First-principles data

At the transition-state theory on RPBE with r2SCAN+rVV10's prefactor level, a single Mn adatom at a type-A step edge (square microfacet) of Re(0001) (remark: the same calculation in r2SCAN+rVV10 missed its lab check on barriers; functionals disagree on its spin) shows a rate per path of descending the step by a hop (25 °C) of 8.4e+06 s⁻¹, a rate per path of descending the step by a hop (100 °C) of 9.2e+07 s⁻¹, a rate per path of descending the step by a hop (250 °C) of 1.4e+09 s⁻¹ and a rate per path of descending the step by a hop (400 °C) of 6.4e+09 s⁻¹.